Relaxed structures from a DFT study of the aqueous cleavage of the Si-N bond of SiF3-N(CH3)SiH3 (a cluster model of SiCN) by acid hydrolysis with H3O⁺; 3 further explicit waters

They can include metastable forms and fragments. Learned potentials proposed many of the starting structures.

The reactants' complex (1 C, 3 F, 15 H, 1 N, 4 O and 2 Si atoms, charge +1, singlet), relaxed in B3LYP-D4 in a continuum of water:
26
pbc="F F F"
C -0.75 -1.399 1.13
N -1.34 -0.761 -0.081
Si -0.899 -1.5 -1.609
Si -2.293 0.591 0.138
F -2.927 1.13 -1.214
F -1.562 1.833 0.832
F -3.522 0.327 1.124
O 1.931 1.229 0.067
O 0.908 1.532 2.409
O 0.126 1.699 -1.724
O 2.942 -1.134 -0.141
H -1.016 -2.467 1.168
H 0.346 -1.302 1.125
H -1.124 -0.929 2.051
H -1.205 -2.949 -1.519
H -1.683 -0.868 -2.689
H 0.553 -1.349 -1.866
H 1.511 1.324 0.997
H 2.297 0.278 -0.029
H 1.217 1.395 -0.643
H 0.949 0.717 2.936
H -0.04 1.699 2.28
H -0.117 2.639 -1.717
H 0.448 1.531 -2.624
H 2.652 -1.558 -0.966
H 2.599 -1.709 0.563

The products' complex (1 C, 3 F, 15 H, 1 N, 4 O and 2 Si atoms, charge +1, singlet), relaxed in B3LYP-D4 in a continuum of water:
26
pbc="F F F"
C 2.108 -0.034 -1.972
N 1.33 -0.128 -0.699
Si 2.314 -0.313 0.84
Si -1.354 2.01 0.848
F -1.179 3.001 2.137
F -2.452 3.098 0.15
F -0.29 0.898 1.553
O -0.562 -2.332 -0.689
O -0.297 2.143 -0.437
O -2.553 0.819 0.915
O -2.194 -1.631 1.17
H 1.408 0.119 -2.803
H 2.801 0.815 -1.913
H 2.672 -0.962 -2.126
H 1.515 -1.108 1.784
H 3.528 -1.038 0.414
H 2.634 1.046 1.306
H 0.729 0.726 -0.62
H -0.12 -3.178 -0.504
H -1.026 -2.464 -1.534
H 0.659 -0.921 -0.769
H -0.584 2.708 -1.17
H -1.785 -1.814 2.035
H -3.423 1.061 0.563
H -2.34 -0.587 1.084
H -1.538 -1.935 0.44

An intermediate (1 C, 3 F, 15 H, 1 N, 4 O and 2 Si atoms, charge +1, singlet), relaxed in B3LYP-D4 in a continuum of water:
26
pbc="F F F"
C -0.154 1.28 0.78
N -0.07 0.861 -0.659
Si 0.87 2.063 -1.662
Si -1.789 0.341 -1.429
F -1.027 0.301 -2.871
F -3.243 -0.073 -2.135
F -2.381 1.774 -0.942
O 1.992 -1.307 -0.475
O -1.788 -0.986 -0.426
O 0.16 -1.218 3.331
O 0.052 -2.206 0.979
H -0.806 0.591 1.328
H 0.847 1.263 1.23
H -0.566 2.294 0.848
H 1.848 2.683 -0.743
H -0.08 3.065 -2.177
H 1.55 1.319 -2.737
H 2.271 -1.872 -1.214
H 0.515 0.009 -0.679
H 2.811 -1.036 -0.029
H -2.573 -1.554 -0.493
H -0.704 -1.747 0.492
H 0.677 -1.755 3.954
H 0.585 -0.344 3.334
H 0.89 -1.94 0.468
H 0.114 -1.805 1.927

The products' complex (1 C, 3 F, 15 H, 1 N, 4 O and 2 Si atoms, charge +1, singlet), relaxed in B3LYP-D4 in a continuum of water:
26
pbc="F F F"
C 1.744 1.041 -1.313
N 0.42 1.636 -1.679
Si -0.104 3.073 -0.65
Si -1.737 -0.893 0.093
F -3.24 -0.706 0.691
F -2.052 -2.497 -0.283
F -1.33 0.67 0.567
O 0.15 -3.843 1.643
O -1.412 -0.476 -1.482
O -0.505 -1.447 1.16
O 1.046 0.09 2.455
H 1.681 0.639 -0.295
H 1.977 0.235 -2.019
H 2.52 1.816 -1.363
H 0.635 4.211 -1.233
H -1.559 3.208 -0.827
H 0.334 2.793 0.726
H 0.454 1.929 -2.666
H -0.6 -4.381 1.947
H 0.488 -4.306 0.858
H -0.304 0.878 -1.653
H -1.477 -1.182 -2.142
H -0.272 -2.443 1.32
H 0.122 -0.808 1.678
H 1.966 -0.218 2.397
H 1.054 0.981 2.066

An intermediate (1 C, 3 F, 15 H, 1 N, 4 O and 2 Si atoms, charge +1, singlet), relaxed in B3LYP-D4 in a continuum of water:
26
pbc="F F F"
C -1.954 -1.208 0.647
N -1.127 -0.494 -0.374
Si -0.836 -1.42 -1.866
Si -1.266 1.235 -0.471
F -0.313 2.148 0.471
F -1.974 1.981 -1.723
F -2.58 1.432 0.507
O 1.281 -0.827 0.96
O 0.879 0.108 3.277
O 0.268 1.151 -1.693
O 2.653 0.787 -0.587
H -3.018 -1.241 0.37
H -1.86 -0.716 1.623
H -1.589 -2.239 0.755
H 0.606 -1.701 -2.049
H -1.369 -0.722 -3.057
H -1.558 -2.701 -1.693
H 1.934 -0.244 0.459
H 0.402 -0.724 0.464
H 1.147 -0.432 1.913
H 1.601 -0.074 3.901
H 0.794 1.076 3.261
H 1.196 1.073 -1.321
H 0.289 1.786 -2.428
H 3.062 1.572 -0.184
H 3.334 0.396 -1.16

An intermediate (1 C, 3 F, 15 H, 1 N, 4 O and 2 Si atoms, charge +1, singlet), relaxed in B3LYP-D4 in a continuum of water:
26
pbc="F F F"
C -0.514 1.047 1.575
N -0.563 -0.373 1.071
Si -1.299 -1.482 2.344
Si 0.99 -1.029 0.308
F 1.958 -0.071 1.255
F 0.054 -2.003 -0.674
F 1.643 -2.356 0.987
O 1.511 -0.197 -1.077
O -0.064 -0.036 -2.942
O -2.208 -0.012 -1.272
O 3.103 1.781 -0.976
H -1.537 1.376 1.797
H 0.101 1.101 2.48
H -0.085 1.695 0.801
H -0.353 -1.462 3.474
H -2.601 -0.878 2.681
H -1.426 -2.812 1.724
H 0.854 -0.133 -1.962
H -1.241 -0.361 0.273
H 2.148 0.615 -1.017
H -0.931 0.039 -2.462
H 0.048 0.795 -3.434
H -2.847 -0.72 -1.456
H -2.742 0.798 -1.215
H 3.24 2.17 -1.855
H 2.761 2.507 -0.428
